Computed values

Compound & Space group & Case & Theory & Remark & Result \\
\hline
Ge1 La4 Sb1 Te2 & P2/m, no. 10 & wavelength: 633, thickness: 10 & PBEsol, for the best-conducting or the mean polarisation & - & energy of the lowest plasmon for the best-conducting or the mean polarisation 0.71 eV \\
Co1 In1 Sc2 & P4/mmm, no. 123 & wavelength: 633, thickness: 10 & PBEsol, for the best-conducting or the mean polarisation & above a zero of ε1 at 1.51 eV that is too damped to count & energy of the lowest plasmon for the best-conducting or the mean polarisation 12.58 eV \\
Ho3Fe4Ge4 & Immm & - & r2SCAN, for the best-conducting or the mean polarisation & above a zero of ε1 at 0.47 eV that is too damped to count & energy of the lowest plasmon for the best-conducting or the mean polarisation 16.28 eV \\
TiMoAs2 & Pmc21 & - & r2SCAN, for the best-conducting or the mean polarisation & above a zero of ε1 at 0.92 eV that is too damped to count & energy of the lowest plasmon for the best-conducting or the mean polarisation 21.50 eV \\
La1 Sr1 Te2 & R-3m, no. 166 & - & r2SCAN+rVV10, for the best-conducting or the mean polarisation & above a zero of ε1 at 1.31 eV that is too damped to count & energy of the lowest plasmon for the best-conducting or the mean polarisation 10.20 eV \\
Bi3 Sn3 Zr10 & P-62m, no. 189 & - & r2SCAN, for the best-conducting or the mean polarisation & above a zero of ε1 at 1.20 eV that is too damped to count & energy of the lowest plasmon for the best-conducting or the mean polarisation 17.01 eV \\
HfTaN2 & P4/mmm & - & r2SCAN, for the best-conducting or the mean polarisation & above a zero of ε1 at 4.10 eV that is too damped to count & energy of the lowest plasmon for the best-conducting or the mean polarisation 19.30 eV \\
B2 Cr5 Si1 & I4/mcm, no. 140 & - & r2SCAN, for the best-conducting or the mean polarisation & above a zero of ε1 at 0.46 eV that is too damped to count & energy of the lowest plasmon for the best-conducting or the mean polarisation 22.65 eV \\
NbSe5 & Cmcm & - & r2SCAN+D4, for the best-conducting or the mean polarisation & above a zero of ε1 at 2.26 eV that is too damped to count & energy of the lowest plasmon for the best-conducting or the mean polarisation 7.58 eV \\
As1 Cu1 Te1 & Pnma, no. 62 & wavelength: 2500, thickness: 10 & r2SCAN+rVV10, for the best-conducting or the mean polarisation & above a zero of ε1 at 0.35 eV that is too damped to count & energy of the lowest plasmon for the best-conducting or the mean polarisation 16.44 eV \\
Cr3 K2 Te6 & C2/m, no. 12 & - & r2SCAN+rVV10, for the best-conducting or the mean polarisation & - & energy of the lowest plasmon for the best-conducting or the mean polarisation 0.97 eV \\
Mo2 Re1 V1 & Immm, no. 71 & - & r2SCAN, for the best-conducting or the mean polarisation & above a zero of ε1 at 1.50 eV that is too damped to count & energy of the lowest plasmon for the best-conducting or the mean polarisation 11.39 eV \\
Cu3 Ga5 Sr2 & Ibam, no. 72 & - & r2SCAN, for the best-conducting or the mean polarisation & - & energy of the lowest plasmon for the best-conducting or the mean polarisation 12.77 eV \\
Au5 Sr7 & C2/m, no. 12 & - & r2SCAN+rVV10, for the best-conducting or the mean polarisation & - & energy of the lowest plasmon for the best-conducting or the mean polarisation 3.48 eV \\
O1 Zr3 & R32, no. 155 & - & r2SCAN, for the best-conducting or the mean polarisation & above a zero of ε1 at 0.27 eV that is too damped to count & energy of the lowest plasmon for the best-conducting or the mean polarisation 14.81 eV \\
Er1 Ni2 P2 & I4/mmm, no. 139 & - & r2SCAN+rVV10, for the best-conducting or the mean polarisation & above a zero of ε1 at 0.62 eV that is too damped to count & energy of the lowest plasmon for the best-conducting or the mean polarisation 19.04 eV \\
Sc6Mg2N & Fm-3m & - & r2SCAN, for the best-conducting or the mean polarisation & above a zero of ε1 at 0.19 eV that is too damped to count & energy of the lowest plasmon for the best-conducting or the mean polarisation 12.24 eV \\
Pr1 Sb1 Te1 & P4/nmm, no. 129 & wavelength: 633, thickness: 10 & r2SCAN, for the best-conducting or the mean polarisation & above a zero of ε1 at 1.98 eV that is too damped to count & energy of the lowest plasmon for the best-conducting or the mean polarisation 15.21 eV \\
Sb1 Se6 Te2 & C2/m, no. 12 & - & r2SCAN+rVV10, for the best-conducting or the mean polarisation & above a zero of ε1 at 0.35 eV that is too damped to count & energy of the lowest plasmon for the best-conducting or the mean polarisation 7.60 eV \\
TiAl3C3 & P63/mmc & wavelength: 633, thickness: 10 & r2SCAN, for the best-conducting or the mean polarisation & - & energy of the lowest plasmon for the best-conducting or the mean polarisation 1.32 eV; photon energy at which transitions between bands give an ε2 of 1 for the best-conducting or the mean polarisation 0.80 eV \\
Sc4SbTe4 & C2/m & - & r2SCAN+rVV10, for the best-conducting or the mean polarisation & above a zero of ε1 at 0.81 eV that is too damped to count & energy of the lowest plasmon for the best-conducting or the mean polarisation 16.33 eV \\
Al1 Co4 Fe1 & C2/m, no. 12 & - & r2SCAN, for the best-conducting or the mean polarisation & above a zero of ε1 at 5.99 eV that is too damped to count & energy of the lowest plasmon for the best-conducting or the mean polarisation 16.76 eV \\
Ag1 Al2 Y1 & R-3m, no. 166 & - & r2SCAN, for the best-conducting or the mean polarisation & above a zero of ε1 at 1.39 eV that is too damped to count & energy of the lowest plasmon for the best-conducting or the mean polarisation 13.50 eV \\
Mn1 Ni2 Te3 & P2$_1$/m, no. 11 & - & r2SCAN+rVV10, for the best-conducting or the mean polarisation & above a zero of ε1 at 1.97 eV that is too damped to count & energy of the lowest plasmon for the best-conducting or the mean polarisation 17.18 eV \\